DFT results

| Compound | Symmetry | System | Functional | Remark | Result |
|---|---|---|---|---|---|
| trigonal Zr4Al2CN | P-3m1, no. 164 | keeping the Ti4Al2CN lattice | PBE | - | density of states within about 0.2 eV of the Fermi level 0.471 states/eV per atom |
| orthorhombic Mo3Al | Immm, no. 71 | +1.5% shear, axes [010] and [001] | LDA | - | density of states within about 0.2 eV of the Fermi level 0.720 states/eV per atom; mean Fermi velocity 3.927 10⁵ m/s; energy relative to the unstrained cell 0.823 meV/atom; shear stress 1.178 GPa |
| TaSe2 | - | 2D sheet | vdW-DF2 | - | density of states within about 0.2 eV of the Fermi level 0.975 states/eV per atom |
| monoclinic ordered Zr0.5Ti0.5Se2 | P2/m, no. 10 | (100)-plane biaxial strain: +3%, cell clamped out of plane | PBE+D3(BJ) | doubtful | density of states within about 0.2 eV of the Fermi level 0.173 states/eV per atom |
| orthorhombic CdCuZnTe3 | Imm2, no. 44 | - | PBEsol | - | density of states within about 0.2 eV of the Fermi level 0.435 states/eV per atom |
| tetragonal CaHfAg2Sn4 | P4/mmm, no. 123 | - | RPBE | - | density of states within about 0.2 eV of the Fermi level 0.413 states/eV per atom |
| WHfSe2Te2 | P-6m2 | - | PBEsol | - | density of states within about 0.2 eV of the Fermi level 0.355 states/eV per atom |
| cubic TiNbCu4 | F-43m, no. 216 | +3% (001) biaxial strain | PW91 | - | density of states within about 0.2 eV of the Fermi level 1.577 states/eV per atom |